Calculated properties

TiScN2 [P4/mmm] (5 GPa) was studied in DFT (r2SCAN), where its DOS within ~0.2 eV of EF equals 0.279 states/eV per atom and its average vF equals 6.726 10⁵ m/s.

Experimentally, MnTe (NiAs type, P63/mmc) at ambient pressure has an ordered moment of 5 μB (for Mn). Within PW91, MnTe [F-43m] (3 GPa) is found to have a DOS within ~0.2 eV of EF of 0.554 states/eV per atom, an average vF of 2.252 10⁵ m/s, a spin polarization P close to the Fermi level of -46.19 % and a highest spin magnetic moment among all atomic sites of 4.304 μB.

GeC [Pm] (+0.5% strain applied along the [100] axis) was studied in DFT (PBE), where its DOS within ~0.2 eV of EF equals 0.232 states/eV per atom.

Within DFT (r2SCAN), Ni6Ge2Si [P-6] is found to have a DOS within ~0.2 eV of EF of 0.380 states/eV per atom.

Measurements on RuSrO3 (perovskite, Pnma) find an ordered moment of 1.4 μB (for Ru, neutron diffraction). tetragonal RuSrO3 [I4/mcm] was studied in DFT (PBEsol), where its DOS within ~0.2 eV of EF equals 0.541 states/eV per atom, its spin polarization P close to the Fermi level equals -18.87 % and its highest spin magnetic moment among all atomic sites equals 1.103 μB.

α-NiS [P6_3/mmc] (+0.75% strain applied along the [1-100] axis) was studied in DFT (PBE), where its DOS within ~0.2 eV of EF equals 0.664 states/eV per atom, its average vF equals 3.314 10⁵ m/s, its total energy per atom referenced to zero strain equals 0.111 meV/atom and its uniaxial normal stress (compression negative) equals 0.477 GPa.

Within SCAN, AlFeBi2O6 [C2/m] is found to have a DOS within ~0.2 eV of EF of 0.124 states/eV per atom and a spin polarization P close to the Fermi level of -47.46 %.

Within PBE+rVV10L, FeCuCa2O4 [P4/mmm] (under biaxial strain of +2.4% in the (001) plane) is found to have a DOS within ~0.2 eV of EF of 0.312 states/eV per atom, a spin polarization P close to the Fermi level of -51.42 %, a highest spin magnetic moment among all atomic sites of 3.082 μB, a total energy per atom referenced to zero strain of 15.54 meV/atom and a mean in-plane normal stress in the tension-positive convention of 8.920 GPa.

Within DFT (PBEsol), A15 Nb3Sn [Pm-3n] (at 6 GPa) is found to have a DOS within ~0.2 eV of EF of 1.408 states/eV per atom.

AuScSi [P-6m2] was studied in DFT (PBEsol) (remark: doubtful: the average over energy may be far from the value at the Fermi level itself, and can even change the other way), where its DOS within ~0.2 eV of EF equals 0.370 states/eV per atom.

In the lab, Ge (Fd-3m) shows a shear modulus of 54.5 GPa (isotropic aggregate from single-crystal elastic data) and a Young's modulus of 133 GPa (single crystal, 298 K, whisker, along its axis). Within DFT (PBE), simple cubic Ge [Pm-3m] is found to have a DOS within ~0.2 eV of EF of 0.483 states/eV per atom, an average vF of 13.88 10⁵ m/s, a GH of 23.80 GPa, a Hill Young's modulus EH of 63.92 GPa, a c11 of 141.6 GPa and a c12 of 30.78 GPa.

PbAg2Si [P6_3/mmc] was studied in DFT (PBEsol), where its DOS within ~0.2 eV of EF equals 0.344 states/eV per atom.

FePt2 [I4/mmm] was studied in PW91, where its DOS within ~0.2 eV of EF equals 0.708 states/eV per atom, its average vF equals 5.195 10⁵ m/s, its spin polarization P close to the Fermi level equals -31.23 % and its highest spin magnetic moment among all atomic sites equals 2.970 μB.

Sn2Ag5Li [Pm] was studied in DFT (PBE), where its DOS within ~0.2 eV of EF equals 0.258 states/eV per atom.

Within revPBE, body-centered cubic V is found to have a DOS within ~0.2 eV of EF of 1.787 states/eV per atom and an average vF of 3.909 10⁵ m/s.

Within DFT (r2SCAN), AuBa2SbSe4 [Pmmm] is found to have a DOS within ~0.2 eV of EF of 0.201 states/eV per atom.

Within DFT (r2SCAN), Co8RuPd [P2/m] (under biaxial strain of -1% in the (010) plane) is found to have a DOS within ~0.2 eV of EF of 0.805 states/eV per atom, a spin polarization P close to the Fermi level of -54.30 % and a highest spin magnetic moment among all atomic sites of 2.021 μB.

Within DFT (PBE), Ti4VCN4 [Immm] is found to have a DOS within ~0.2 eV of EF of 0.476 states/eV per atom.

Zr3NbSi4 [Pmmm] was studied in DFT-LDA, where its DOS within ~0.2 eV of EF equals 0.532 states/eV per atom.

Within DFT (r2SCAN), L12 Pt3Pd (+2.4% shear, axes [110] and [001]) is found to have a DOS within ~0.2 eV of EF of 1.718 states/eV per atom, a total energy per atom referenced to zero strain of 1.973 meV/atom and a stress in shear of 1.746 GPa.

SiGe [R-3m] (lattice parameters set to SiSn values) was studied in LAK, where its DOS within ~0.2 eV of EF equals 0.007 states/eV per atom.

VWS4 [P-6m2] (under biaxial strain of -1% in the (0001) plane) was studied in DFT (PBE), where its DOS within ~0.2 eV of EF equals 0.289 states/eV per atom, its spin polarization P close to the Fermi level equals -33.20 % and its highest spin magnetic moment among all atomic sites equals 0.861 μB.

Within DFT (PBE), Pt2GeSi [P2_1/m] is found to have a DOS within ~0.2 eV of EF of 0.244 states/eV per atom.

TiTa2Si6 [C222] (+1.6% uniaxial strain along [100], other dimensions held) was studied in DFT (PBEsol), where its DOS within ~0.2 eV of EF equals 0.237 states/eV per atom, its total energy per atom referenced to zero strain equals 4.113 meV/atom and its uniaxial normal stress (compression negative) equals 5.879 GPa.

Sn2NiCu [P-3m1] was studied in PBE+rVV10L, where its DOS within ~0.2 eV of EF equals 0.405 states/eV per atom and its average vF equals 8.397 10⁵ m/s.

NiCo5Ru [Cm] (+2.4% strain applied along the [010] axis) was studied in DFT (PBE), where its DOS within ~0.2 eV of EF equals 1.429 states/eV per atom, its spin polarization P close to the Fermi level equals -41.14 %, its highest spin magnetic moment among all atomic sites equals 1.812 μB, its total energy per atom referenced to zero strain equals 4.847 meV/atom and its uniaxial normal stress (compression negative) equals 5.453 GPa.

In4P3As [R-3m] was studied in DFT (PBE), where its DOS within ~0.2 eV of EF equals 0.491 states/eV per atom.

Within DFT (PBE), Ni2AsBr [P-6m2] (10 GPa) is found to have a DOS within ~0.2 eV of EF of 0.634 states/eV per atom and an average vF of 3.571 10⁵ m/s.

Within DFT (PBEsol), TiNbMo2 [Imm2] is found to have a DOS within ~0.2 eV of EF of 0.843 states/eV per atom.

Fe2PtNi [Cmmm] was studied in DFT (PBEsol), where its DOS within ~0.2 eV of EF equals 0.652 states/eV per atom, its average vF equals 4.228 10⁵ m/s, its spin polarization P close to the Fermi level equals -47.99 % and its highest spin magnetic moment among all atomic sites equals 2.820 μB.

hcp Ag (under biaxial strain of -1.5% in the (11-20) plane) was studied in SCC-DFTB (tight binding), where its DOS within ~0.2 eV of EF equals 0.351 states/eV per atom, its average vF equals 11.03 10⁵ m/s, its total energy per atom referenced to zero strain equals 2.437 meV/atom and its mean in-plane normal stress in the tension-positive convention equals -1.207 GPa.

Within DFT (PBE), NbHfPb2O6 [I4mm] is found to have a DOS within ~0.2 eV of EF of 0.393 states/eV per atom.